Formula; Symmetry; System; Theory; Remark; Electron affinity (EA) [eV]
monoclinic Ca₂AlGeAs(010) surface; P2₁/m, no. 11; 12.7 Å thick film; r2SCAN; -; 3.1
Cd3HgZnS5; R3m; (11-20) surface, 6.1 Å film; HSE06; -; 3.9
monoclinic FeRhS₄(010) surface; P2₁/c, no. 14; 11.0 Å thick film; HSE06; doubtful; 4.7
trigonal Hg₂ZnTe₃(112̄0) surface; P3m1, no. 156; 4.5 Å thick film; r2SCAN+D3(BJ)-ATM; -; 3.5
trigonal CsKNa₂Te₂(101̄0) surface; P3̄m1, no. 164; 18.5 Å thick film; mBEEF; -; 2.7
KMnO4; Pnma; (001) surface, 11.1 Å film; r2SCAN; -; 5.6
HfAuN; R-3m; (11-20) surface, 10.5 Å film; HSE06; -; 3.7
HfNAt; -; P substituting for N in a sheet, 1 in 8; PBEsol; doubtful; 4.1
orthorhombic Cu₂HgSnS₄(110) surface; Pmn2₁, no. 31; 10.1 Å thick film; r2SCAN; -; 4.4
monoclinic Cd₃Zn₂S₃Te₂(010) surface; Cm, no. 8; 8.3 Å thick film; HSE06; -; 3.6
orthorhombic CdZn₄S₃Te₂(010) surface; Imm2, no. 44; 8.1 Å thick film; r2SCAN; -; 3.7
Cs2PbF6; P-3m1; (11-20) surface, 12.8 Å film; r2SCAN; -; 4.4
monoclinic LaTaN₂O(010) surface; P2₁/m, no. 11; 5.8 Å thick film; r2SCAN; -; 1.7
AgAlS2; Pna21; (100) surface, 9.9 Å film; LDA; -; 4.4
cubic titanium(IV) selenide(001) surface; Fd3̄m, no. 227; 7.5 Å thick film; r2SCAN; -; 5.6
trigonal InSnSe₃; P3̄1m, no. 162; freestanding sheet, 1L; r2SCAN+rVV10; -; 4.7
monoclinic Cs₂BaI₄(010) surface; C2/m, no. 12; 10.1 Å thick film; LDA; -; 2.5
tetragonal AgCd₂AlO₄(100) surface; I4̄2m, no. 121; 10.1 Å thick film; PBEsol; -; 6.4
CuGaTe2; -; (110) film, about 8 Å thick, with S for the outermost Te; HSE06; -; 3.8
monoclinic Sc₄GeO₈(100) surface; C2/m, no. 12; 10.1 Å thick film; PBEsol; -; 4.5
triclinic InSe₃; P1, no. 1; freestanding sheet, 2L; r2SCAN+D3(BJ); doubtful; 4.1
orthorhombic Ag₂GeS₃(100) surface; Imm2, no. 44; 7.6 Å thick film; mBEEF; -; 4.3
monoclinic InGa₅Te₄S₂; Cm, no. 8; freestanding sheet, 2L; PBEsol+D3(BJ); doubtful; 3.9
Ag2HgGeSe2Te2; Fmm2; (110) surface, 6.1 Å film; r2SCAN; doubtful: the cells may differ in a second way, such as a distortion that only some of them made, so their differences needn't come from the stated change; 4.3